When MnP4 (space group Cc) is calculated with DFT (r2SCAN), the C11 is 343 GPa, the C12 is 84.3 GPa, the C13 is 39.1 GPa, the C22 is 315 GPa, the C23 is 40.5 GPa and the C33 is 315 GPa.

When SrMgCuSn2 (space group I-4m2, #119) is calculated with DFT (r2SCAN), the C11 is 88.0 GPa, the C12 is 30.2 GPa, the C13 is 30.7 GPa, the C33 is 102 GPa, the C44 is 29.0 GPa and the C66 is 24.3 GPa.

We ran DFT (r2SCAN) on Y6Zn5Ge (space group Cmmm, #65) and found that its C44 is 46.6 GPa, its C55 is 53.9 GPa and its C66 is 28.7 GPa.

When Ca5Cu2Rh2O12 (space group P1, #1) is calculated with DFT (r2SCAN), the C44 is 32.2 GPa, the C55 is 47.8 GPa, the C66 is 52.1 GPa, the C14 is 17.4 GPa, the C15 is 0.5 GPa and the C16 is 0.1 GPa.

We ran DFT (r2SCAN) on beta-K2SO4-type Cs2SeO4 and found that its C44 is 10.6 GPa, its C55 is 12.7 GPa and its C66 is 12.0 GPa.

When NiMn5(PO4)6 (space group R3, #146) is calculated with r²SCAN+U, the C11 is 174 GPa, the C12 is 34.4 GPa, the C13 is 73.9 GPa, the C33 is 216 GPa, the C44 is 62.5 GPa and the C14 is -2.9 GPa.

When Ac(OH)3 (space group P6_3/m, #176) is calculated with DFT (r2SCAN), the C11 is 74.4 GPa, the C12 is 33.7 GPa, the C13 is 38.2 GPa, the C33 is 130 GPa and the C44 is 12.2 GPa.

When Pb4P6N12S (space group I-43m, #217) is calculated with DFT (r2SCAN), the C11 is 219 GPa, the C12 is 123 GPa and the C44 is 76.5 GPa.